We ran ωB97X-D3(BJ) on gaseous SiMe3(NEt2) (name: (diethylamino)trimethylsilane) and found that its largest C-Si-N angle is 112 degrees.